Calculated properties

m-HfO₂, Cu at an interstitial site neighboring Hf-site Ca (Cuᵢ–Ca_Hf)
functional: PBE0
binding energy Eb (isolated defects minus complex) for Ca_Hf⁻¹ + Cuᵢ⁺² -> (Ca_Hf-Cuᵢ)⁺¹: 1.59 eV
binding energy Eb (isolated defects minus complex) for Ca_Hf⁻² + Cuᵢ⁺² -> (Ca_Hf-Cuᵢ)⁰: 1.41 eV
binding energy Eb (isolated defects minus complex) for Ca_Hf⁻² + Cuᵢ⁺¹ -> (Ca_Hf-Cuᵢ)⁻¹: 0.78 eV
binding energy Eb (isolated defects minus complex) for Ca_Hf⁻² + Cuᵢ⁻¹ -> (Ca_Hf-Cuᵢ)⁻³: 0.11 eV